When a Zn atom (bonded to 5 O; 3.61 Å from the defect) at interstitial H (charge -1; as a hydroxyl; nearest metals Zn at 2.3 Å, Zn at 2.4 Å, Ga at 2.6 Å, In at 2.6 Å and In at 3.0 Å) in In-Ga-Zn oxide (amorphous, 1:3:2 metal atomic ratio) is calculated with r2SCAN (remark: not checked against measurements; a learned potential made the glass; metals trap two of the electrons, and in HSE06 such forms are almost never as stable as charge +1; without the cell's charged background, about 0.2 eV higher per unit of positive charge; with the core hole its sign may differ), the initial-state Zn 1s core-level binding energy shift relative to the Zn average in the defect-free film is -0.17 eV and the initial-state Zn 1s core-level shift (CLS) from the same atom's binding energy in the pristine structure is 0.05 eV.

When a Zn atom (bonded to 4 O; 2.75 Å from the defect) at an O vacancy holding one H (charge -1; as H on metal; the missing O was bonded to 3 In; nearest metals In at 1.7 Å, In at 2.0 Å, In at 2.3 Å, In at 2.9 Å and Zn at 3.4 Å) in amorphous In-Zn oxide (In:Zn = 5:1) is calculated with r2SCAN (remark: not checked against measurements; a learned potential made the glass; the structure isn't a minimum in HSE06; it may ionize in a larger cell; metals trap two of the electrons, and in HSE06 such forms are almost never as stable as charge +1; without the cell's charged background, about 0.2 eV higher per unit of positive charge; with the core hole its sign may differ), the initial-state Zn 1s core-level binding energy shift relative to the Zn average in the defect-free film is 0.20 eV and the initial-state Zn 1s core-level shift (CLS) from the same atom's binding energy in the pristine structure is 0.10 eV.

When a Zn atom (bonded to 4 O; 2.55 Å from the defect) at an O vacancy holding two H (charge 0; as two H on metals; the missing O was bonded to 2 In and 2 Zn; nearest metals Zn at 1.9 Å, In at 2.4 Å, Zn at 2.6 Å, In at 2.8 Å and Zn at 3.0 Å) in In-Zn-O in the amorphous phase (In:Zn at. ratio 1:2) is calculated with r2SCAN (remark: not checked against measurements; a learned potential made the glass; with the core hole its sign may differ), the initial-state Zn 1s core-level binding energy shift relative to the Zn average in the defect-free film is 0.02 eV and the initial-state Zn 1s core-level shift (CLS) from the same atom's binding energy in the pristine structure is 0.02 eV.

We ran r2SCAN on a Zn atom (bonded to 4 O; 3.97 Å from the defect) at an O vacancy holding one H (charge -1; as H on metal; the missing O was bonded to 1 Ga and 3 Zn; nearest metals Zn at 1.5 Å, Ga at 1.7 Å, Zn at 2.0 Å, Zn at 2.3 Å and Ga at 3.4 Å) in In-Ga-Zn oxide (amorphous, 1:3:6 metal atomic ratio) (remark: not checked against measurements; a learned potential made the glass; metals trap two of the electrons, and in HSE06 such forms are almost never as stable as charge +1; without the cell's charged background, about 0.2 eV higher per unit of positive charge; with the core hole its sign may differ) and found that its initial-state Zn 1s core-level binding energy shift relative to the Zn average in the defect-free film is 0.20 eV and its initial-state Zn 1s core-level shift (CLS) from the same atom's binding energy in the pristine structure is -0.03 eV.